ZnIn2Ga2O7 (P-6m2) by r2SCAN meta-GGA → mean atomic volume 11.6 Å³/atom
AuPt5 (P4/mmm, tetragonal), (001) surface plane by PET-MAD (on structures that it relaxed, not DFT) → H2 dissociation barrier starting from the gas-phase molecule, with energies and relaxed structures from a machine-learned interatomic potential 0.00 eV
Rh/Ir(111) by VASP (RPBE) → d-band centre position E_d -1.82 eV, minimum exchange energy with the second layer -0.02 eV, overpotential for oxygen electroreduction 1.25 V, η(HER) 0.16 V
HfO2 structure no. 244829 (polar orthorhombic, atoms inserted: 1 La, 1 O and 1 Ta, atoms removed: 2 Hf, defect charge: −2) by our DFT code (PBEsol) → energy relative to the starting structure 0.47 eV
SnLuSbO6 (Pna2_1, orthorhombic) by HSE06 hybrid DFT → calculated minimum direct energy gap 4.14 eV
crystal of WSe2 grown at anion share 0.6 and a temperature of 1100 °C, with niobium doping of 10^20.46 per cm³ by our DFT code (r2SCAN) (remark: an upper limit) → base-10 logarithm of the compensating charge per cubic centimeter 12
BaAgP (P4/nmm) by r2SCAN+rVV10 → ρ 6.08 g/cm^3, decomposition energy (negative if stable) 139 meV atom⁻¹, cohesive energy 3.73 eV atom⁻¹, total density of states (TDOS) at E_F 0.02 per eV per atom
zircon-type HfSiO4 by DFT-LDA → calculated minimum direct energy gap 5.79 eV
Y4ON3 (Pm-3m) by r2SCAN+rVV10 → formation energy from the elements -2.38 eV atom⁻¹
Cd center in Ga32In4N36 by VASP (PBE+U) → log₁₀ of the hole capture constant c_p -5.65 cm³/s, luminescence energy E_lum 1.95 eV
SnSe, doped with 10^19.55 cm⁻³ Na, grown at 575 °C with anion share 1 by our DFT code (r2SCAN) → log₁₀ of the hole density in cm⁻³ 20.20, base-10 logarithm of the compensating charge per cubic centimeter 14.81, log₁₀ solid solubility (cm⁻³) 20.50, μ − μ_sat -0.257 eV
AuRbTe (P6_3/mmc, hexagonal), (11-21) surface plane by DFT (PBE) → surface energy γ 0.21 J/m^2